## FeTeI (No. 59)
r2SCAN+rVV10 results
largest local moment: 3.52 μ_B
saturation magnetization: 0.00 T
Fermi-level spin polarization magnitude: 0.0 %
lowest energy among non-FM spin configurations, referenced to FM: -140.5 meV per magnetic atom

## TaOsK2O6 (No. 225)
r²SCAN results
largest local moment: 1.16 μ_B
saturation magnetization: 0.00 T
lowest energy among non-FM spin configurations, referenced to FM: -203 meV per magnetic atom

## Fe2OBr4 (No. 12)
r2SCAN+rVV10 results
largest local moment: 3.30 μ_B
saturation magnetization: 0.00 T
lowest energy among non-FM spin configurations, referenced to FM: -322 meV per magnetic atom

## CrMnCs2Cl6 (No. 139)
r2SCAN+rVV10 results
largest local moment: 4.33 μ_B
saturation magnetization: 0.00 T
lowest energy among non-FM spin configurations, referenced to FM: -7 meV per magnetic atom

## VPd3Te4 (No. 215)
PBE results
largest local moment: 0.49 μ_B
saturation magnetization: 0.04 T
Fermi-level spin polarization magnitude: 28 %
lowest energy among non-FM spin configurations, referenced to FM: 6 meV per magnetic atom

## NiSc2C2 (No. 63)
r²SCAN results
largest local moment: 0.48 μ_B
saturation magnetization: 0.00 T
Fermi-level spin polarization magnitude: 0.0 %
lowest energy among non-FM spin configurations, referenced to FM: -3 meV per magnetic atom

## TiFe2O4 (No. 12)
r2SCAN+U results
largest local moment: 3.46 μ_B
saturation magnetization: 0.00 T
lowest energy among non-FM spin configurations, referenced to FM: -20 meV per magnetic atom
experiment: TiFe2O4 (phase not stated): ordered moment 4.2 μB (for Fe, 4.2 K); TiFe2O4 (spinel, Fd-3m): saturation moment per atom 0.0514 μB

## Ir4U3Ge4 (No. 71)
r²SCAN results
largest local moment: 2.21 μ_B
saturation magnetization: 0.00 T
Fermi-level spin polarization magnitude: 0.0 %
lowest energy among non-FM spin configurations, referenced to FM: -31 meV per magnetic atom

## CrBaF4 (No. 70)
r2SCAN+U results
largest local moment: 3.08 μ_B
saturation magnetization: 0.46 T
lowest energy among non-FM spin configurations, referenced to FM: 1 meV per magnetic atom

## AlMn2Ti2C3 (No. 194)
r²SCAN results
largest local moment: 2.07 μ_B
saturation magnetization: 0.00 T
Fermi-level spin polarization magnitude: 0.0 %
lowest energy among non-FM spin configurations, referenced to FM: -38 meV per magnetic atom

## Al2CoNiO6 (No. 146)
r2SCAN+U results
largest local moment: 1.63 μ_B
saturation magnetization: 0.40 T
lowest energy among non-FM spin configurations, referenced to FM: 1.7 meV per magnetic atom

## VNiF7 (No. 2)
r2SCAN+U results
largest local moment: 1.67 μ_B
saturation magnetization: 0.00 T
lowest energy among non-FM spin configurations, referenced to FM: -2 meV per magnetic atom

## AlPtTi (No. 194)
r²SCAN results
largest local moment: 0.44 μ_B
saturation magnetization: 0.00 T
Fermi-level spin polarization magnitude: 0.0 %
lowest energy among non-FM spin configurations, referenced to FM: -4 meV per magnetic atom

## IrRhMn (No. 123)
r²SCAN results
largest local moment: 3.52 μ_B
saturation magnetization: 0.00 T
Fermi-level spin polarization magnitude: 0.0 %
lowest energy among non-FM spin configurations, referenced to FM: -384 meV per magnetic atom

## MnNiK2Te3 (No. 8)
r²SCAN results
largest local moment: 4.15 μ_B
saturation magnetization: 0.00 T
lowest energy among non-FM spin configurations, referenced to FM: 0.0 meV per magnetic atom

## Mn9Be5Si13 (I4mm)
r²SCAN results
remark: the magnetic order is undecided
largest local moment: 0.17 μ_B
Fermi-level spin polarization magnitude: 59 %
lowest energy among non-FM spin configurations, referenced to FM: 2 meV per magnetic atom

## CuTlOF (No. 24)
r2SCAN+rVV10 results
largest local moment: 0.55 μ_B
saturation magnetization: 0.19 T
Fermi-level spin polarization magnitude: 100 %
lowest energy among non-FM spin configurations, referenced to FM: 6 meV per magnetic atom

## Fe5Li3S8 (No. 1)
r2SCAN+rVV10 results
largest local moment: 3.43 μ_B
saturation magnetization: 0.11 T
lowest energy among non-FM spin configurations, referenced to FM: -324 meV per magnetic atom

## V2SI2 (No. 139)
r2SCAN+rVV10 results
largest local moment: 2.26 μ_B
saturation magnetization: 0.00 T
lowest energy among non-FM spin configurations, referenced to FM: -160 meV per magnetic atom

## CrMnO4 (No. 74)
r2SCAN+U results
remark: the magnetic order is undecided
largest local moment: 2.73 μ_B
saturation magnetization: 0.87 T
Fermi-level spin polarization magnitude: 100 %
lowest energy among non-FM spin configurations, referenced to FM: 3.6 meV per magnetic atom
experiment: Mn0.5Cr0.5O2 (alloy, orthorhombically distorted rutile, CaCl2 type, Pnnm): saturation moment per atom 0.107 μB

## Co4YB4 (No. 86)
r²SCAN results
remark: the magnetic order is undecided
largest local moment: 0.25 μ_B
saturation magnetization: 0.00 T
Fermi-level spin polarization magnitude: 0.0 %
lowest energy among non-FM spin configurations, referenced to FM: -0.9 meV per magnetic atom

## Mn3Cd3As2Te3 (Imm2)
r2SCAN+rVV10 results
remark: the magnetic order is undecided
largest local moment: 4.31 μ_B
saturation magnetization: 0.19 T
lowest energy among non-FM spin configurations, referenced to FM: -317 meV per magnetic atom

## Fe4MnO8 (No. 12)
r2SCAN+U results
largest local moment: 3.91 μ_B
saturation magnetization: 0.25 T
lowest energy among non-FM spin configurations, referenced to FM: -227 meV per magnetic atom

## V2Cs2O5 (No. 12)
r²SCAN results
largest local moment: 0.68 μ_B
saturation magnetization: 0.00 T
lowest energy among non-FM spin configurations, referenced to FM: -45 meV per magnetic atom